We ran PBEsol on HSE06 geometries on Sn_Si–Si_i in Si-I (charge +1, spin 1/2, about Cs symmetry, nucleus: Sn with 5 Si at 2.52 to 2.68 Å, part of the defect, 2.68 Å from the atom with the most spin) (remark: this charge is never the stable one) and found that its net spin on the atom (in its Voronoi cell) is 0.015 electrons. When interstitial Ti in monoclinic HfO2 (P21/c) (charge -1, spin 1/2, about C1 symmetry, nucleus: Hf with 7 O at 2.10 to 2.30 Å and 1 Ti at 2.51 Å, 2.51 Å from the atom with the most spin) is calculated with r2SCAN on HSE06 geometries, the net spin on the atom (in its Voronoi cell) is 0.070 electrons. We ran r2SCAN on HSE06 geometries on P_Si–H_i in β-N4Si3 (charge -1, spin 1/2, about C1 symmetry, nucleus: P with 2 N at 1.74 to 1.76 Å, part of the defect and with the most spin) (remark: this charge is never the stable one) and found that its net spin on the atom (in its Voronoi cell) is 0.586 electrons. We ran DD-PBE0 on HSE06 geometries on C_O in alpha-quartz O2Si (charge 0, spin 1, about C1 symmetry, nucleus: Si with 3 O at 1.61 to 1.62 Å and 1 C at 1.79 Å, 1.79 Å from the atom with the most spin, the lower in isotropic coupling's size of 2 such) and found that its net spin on the atom (in its Voronoi cell) is 0.042 electrons. We ran DD-PBE0 on HSE06 geometries on B on C's site in 3C-SiC (F-43m) (3C polytype, charge +1, spin 1, about C3v symmetry, nucleus: Si with 3 C at 1.86 to 1.88 Å and 1 B at 2.02 Å, 2.02 Å from the atom with the most spin, mean of 3 alike) (remark: the ground state is unsure) and found that its net spin on the atom (in its Voronoi cell) is 0.089 electrons. We ran DD-PBE0 on HSE06 geometries on Cu on Zn's site next to a vacancy of Zn in wurtzite ZnO (P63mc) (charge -2, spin 1/2, about Cs symmetry, nucleus: Cu with 4 O at 1.82 to 2.08 Å, part of the defect and with the most spin) and found that its net spin on the atom (in its Voronoi cell) is 0.749 electrons. We ran r2SCAN on HSE06 geometries on Sn_Si in sinoite (N2OSi2) (charge -1, spin 1/2, about C1 symmetry, nucleus: Si with 1 O at 1.64 Å and 3 N at 1.66 to 1.72 Å, 3.09 Å from the atom with the most spin) (remark: this charge is never the stable one) and found that its net spin on the atom (in its Voronoi cell) is 0.005 electrons.